Calculated properties

We ran r²SCAN on Si-site Mg in α-quartz SiO2 (space group No. 154) (in the q = -2 charge state) and found that its average Bader charge of 4 O atoms 1.9 Å from the defect center is -1.58 e, its average Bader charge of 4 Si atoms 3.1 Å from the defect center is 3.20 e, its average Bader charge of 3 O atoms 3.5 Å from the defect center is -1.62 e, its average Bader charge of 3 O atoms 3.6 Å from the defect center is -1.62 e and its q_Bader(O) for one atom 4.0 Å from the defect center is -1.61 e.

When the Σ5 (210) symmetric tilt grain boundary about the [001] axis in L12 Al3Sc, with Ta substituting for Sc (solute coverage 0.89 atoms/nm²) is calculated with r²SCAN (remark: not checked against measurements), the E_seg (best site, relative to the matching site in bulk Al3Sc, negative if bound) is -0.14 eV.